Crystal & Symmetry & Functional & Remark & Energy of mixing from AgCu2AsS4 and AgCu2AsSe4 in the I-42m structure [meV/atom] \\
\hline
monoclinic AgCu2AsSe3S & Cm & LC-ωPBE & doubtful: it includes the strain energy of another functional's geometry & 3.002 \\